* Br5MnRb3 (#140): r²SCAN+U+rVV10 E_f -1.8 eV/atom
* NbRu5 (#65): r²SCAN E_f -0.1 eV/atom
* Ba3YNb2O9 (P-3m1): r²SCAN E_f -3.3 eV/atom
* AuHfZn (#189): r²SCAN E_f -0.5 eV/atom
* As4Rh4TiZr2 (#6): r²SCAN E_f -0.9 eV/atom
* BaNa2Te4Th (#10): r²SCAN+rVV10 E_f -1.5 eV/atom
* AgLa5Sn2 (#139): r²SCAN E_f -0.5 eV/atom
* MgMoO4 (#13): r²SCAN E_f -2.4 eV/atom [experiment: MgMoO4 (C2/m): formation enthalpy -1401.2 kJ/mol, or -2.4205 eV/atom (298 K)]
* Br2IPbRb (#127): r²SCAN+rVV10 E_f -1.3 eV/atom
* AuSn2Y2 (#12): r²SCAN E_f -0.8 eV/atom
* C12H10Cl2N2 (#2): r²SCAN+rVV10 E_f -0.1 eV/atom
* SrC4O4·3H2O (P-1): r²SCAN+rVV10 E_f -1.2 eV/atom